TaNbMo2 (P2/m) by DFT-PBE => E<sub>form</sub> -0.09 eV per atom
Mg3SeTe2 (P3m1) by DFT-PBEsol => E<sub>form</sub> -0.93 eV per atom
cubic perovskite magnesium titanium trioxide by SCAN => E<sub>form</sub> -2.82 eV per atom [experiment: MgTiO3 (geikielite, rhombohedral, R-3): formation enthalpy = -1573 kJ/mol (298 K)]
zirconium tungsten telluride ZrWTe<sub>8</sub> (No. 89) by PET-OMat-S (machine-learned potential) => E<sub>form</sub> -0.28 eV per atom
GeSi<sub>6</sub>Sn (No. 156) by DFT-PBEsol (remark: doubtful: it includes the strain energy of another functional's geometry) => E<sub>form</sub> 0.09 eV per atom
In<sub>2</sub>SSe (No. 31) by DFT-PBEsol => E<sub>form</sub> -0.50 eV per atom
Ga<sub>2</sub>NP (No. 187) by rev-vdW-DF2 => E<sub>form</sub> 0.39 eV per atom
4H-stannic sulfide by LAK (remark: doubtful: it includes the strain energy of another functional's geometry) => E<sub>form</sub> -0.50 eV per atom [experiment: SnS2 (P-3m1): formation enthalpy = -0.532 eV/atom (298 K)]
VMoN2 (P-3m1) by DFT-PBEsol => E<sub>form</sub> -0.95 eV per atom
BCdNaO<sub>3</sub> (No. 15) by DFT-PBEsol => E<sub>form</sub> -1.83 eV per atom
anatase TiO2 (I41/amd) by DFT-PBE => E<sub>form</sub> -3.03 eV per atom [experiment: formation enthalpy = -938.7 kJ/mol (anatase, 298.15 K)]
titanium iron lead carbide Ti<sub>2</sub>Fe<sub>4</sub>PbC (No. 166) by DFT-PBE (remark: doubtful: it includes the strain energy of another functional's geometry) => E<sub>form</sub> 0.40 eV per atom
NdCo2GaSn (P4/nmm) by DFT-PBE => E<sub>form</sub> -0.32 eV per atom
PbGeP2 (I-42d) by DFT-PBEsol => E<sub>form</sub> 0.11 eV per atom
Ge3Si3N8 (R-3m) by DFT-PBEsol => E<sub>form</sub> -0.70 eV per atom
GeSiTa (No. 107) by DFT-r2SCAN => E<sub>form</sub> -0.24 eV per atom
CoPtNiAl3 (Amm2) by SCAN (remark: doubtful: it includes the strain energy of another functional's geometry) => E<sub>form</sub> -0.92 eV per atom
CdP2 (Pna21) by DFT-PBEsol => E<sub>form</sub> -0.12 eV per atom
YSc2N3 (Cmcm) by DFT-PBE => E<sub>form</sub> -1.77 eV per atom
PtNi7Si8 (Cm) by MACE-MPA-0 (machine-learned potential) => E<sub>form</sub> -0.52 eV per atom
scandium indium nitride Sc<sub>5</sub>InN<sub>6</sub> (No. 12) by PET-OMat-S (machine-learned potential) => E<sub>form</sub> -1.58 eV per atom
yttrium scandium nitride YSc<sub>4</sub>N<sub>5</sub> (No. 139) by PET-OMat-S (machine-learned potential) => E<sub>form</sub> -1.89 eV per atom
intermetallic AgCu (No. 156) by DFT-PBEsol => E<sub>form</sub> 0.10 eV per atom
NbReS<sub>3</sub>Se (No. 156) by rev-vdW-DF2 (remark: doubtful: it includes the strain energy of another functional's geometry) => E<sub>form</sub> -0.74 eV per atom
rubidium yttrium telluride RbYTe<sub>2</sub> (No. 194) by DFT-PBEsol => E<sub>form</sub> -1.39 eV per atom
C<sub>2</sub>CrMoSe<sub>2</sub> (No. 10) by DFT-r2SCAN (remark: doubtful: it includes the strain energy of another functional's geometry) => E<sub>form</sub> 0.63 eV per atom
Mo2GeSi3 (Aem2) by DFT-PBE => E<sub>form</sub> -0.37 eV per atom
NaGaSeTe (P4/mmm) by vdW-DF-C09 (remark: doubtful: it includes the strain energy of another functional's geometry) => E<sub>form</sub> -0.43 eV per atom
Ga3Al2As3Bi2 (R3m) by DFT-r2SCAN (remark: doubtful: it includes the strain energy of another functional's geometry) => E<sub>form</sub> -0.22 eV per atom
HfCr6Ga6 (Immm) by DFT-PBE => E<sub>form</sub> -0.10 eV per atom
C<sub>5</sub>GeSi<sub>4</sub> (No. 44) by DFT-r2SCAN => E<sub>form</sub> -0.22 eV per atom
intermetallic Mn<sub>2</sub>Ag<sub>4</sub>GaSn (No. 166) by WC (remark: doubtful: it includes the strain energy of another functional's geometry) => E<sub>form</sub> 0.14 eV per atom